We ran r2SCAN on LaScMg4 (No. 216) and found that its real part of the dielectric function at 633 nm is -4.7 and its Im(ε) at 633 nm is 18.
We ran r2SCAN on LaCu6Al6 (No. 71) and found that its real part of the dielectric function at 633 nm is 0.75 and its Im(ε) at 633 nm is 25.
We ran r2SCAN on Mg5Hf3 (No. 123) and found that its real part of the dielectric function at 633 nm is -24 and its Im(ε) at 633 nm is 19.
When Ca4RhCuZn2 (No. 187) is calculated with r2SCAN+rVV10, the real part of the dielectric function at 633 nm is -8.9 and the Im(ε) at 633 nm is 8.4.
We ran r2SCAN on antiperovskite Mn3ZnN (No. 221) and found that its real part of the dielectric function at 633 nm is 3.3 and its Im(ε) at 633 nm is 20.
When LaRuSb2 (No. 129) is calculated with r2SCAN+rVV10, the real part of the dielectric function at 633 nm is -4.8 and the Im(ε) at 633 nm is 13.
When Sr2Ca2Pt3 (No. 166) is calculated with r2SCAN, the real part of the dielectric function at 633 nm is 1.4 and the Im(ε) at 633 nm is 16.
We ran r2SCAN on Sc2MoIr5B2 (No. 127) and found that its real part of the dielectric function at 633 nm is 14 and its Im(ε) at 633 nm is 28.
We ran r2SCAN on Ca2LaAg3 (No. 123) and found that its real part of the dielectric function at 633 nm is -5.0 and its Im(ε) at 633 nm is 8.2.
When CaY2Zn9 (R-3m) is calculated with r2SCAN, the real part of the dielectric function at 633 nm is -10 and the Im(ε) at 633 nm is 10.
We ran r2SCAN on Ir2Zn6Ga (No. 12) and found that its real part of the dielectric function at 633 nm is 4.7 and its Im(ε) at 633 nm is 16.
We ran r2SCAN on BaRh2B2 (Fddd) and found that its real part of the dielectric function at 633 nm is 11 and its Im(ε) at 633 nm is 17.